RPBE//r²SCAN+rVV10 predicts that the reaction H(surface) + 1/2 F2(g) → F(surface) + 1/2 H2(g) on Si(100)-(2×1):H (one H on each dimer atom) with 5.1 H per nm² replaced by F (1.18 nm² cell) (remark: r2SCAN+rVV10 missed its lab check on metals) has an average ΔE of reaction over the coverage range from zero to the present coverage of -3.52 eV.